Computed values

otherwise H-terminated Si(001)-(2×1), reaction PH2C(CH3)3(g) → PH2* + C(CH3)3* (dissociative adsorption) at the two atoms of one dimer (bare Si and bare Si), A = 2.36 nm² per surface cell by rev-vdW-DF2//r2SCAN+rVV10 (remark: not checked against measurements) -> adsorption energy before reaction (negative if bound) -1.48 eV, reaction energy (from the separated reactants to the product) -2.56 eV
monoclinic HfO2 (space group P21/c), Sr on Hf's site next to interstitial Cu, charge +1 by r²SCAN (remark: such values missed their lab check, which had only other elements) -> initial-state Hf 4f binding-energy shift from the perfect crystal (one atom 2.8 Å from the defect's centre) 0.26 eV, initial-state Hf 4f binding-energy shift from the perfect crystal (one atom 3.2 Å from the defect's centre) 0.27 eV, initial-state Hf 4f binding-energy shift from the perfect crystal (one atom 4.5 Å from the defect's centre) 0.44 eV